Calculated properties

* LiOH [P42], element: Li, temperature: 600, vacancies: 2: PET-MAD corrected by r²SCAN, by classical dynamics (remark: an upper limit) log10 of Li's tracer diffusion coefficient (or its upper limit) at 600 K with 2% of its sites empty, in dynamics under a potential corrected by DFT -5.54 cm²/s, log ionic conductivity of Li (or its upper limit) at 600 K with 2% of its sites empty -0.30 log₁₀ of S/cm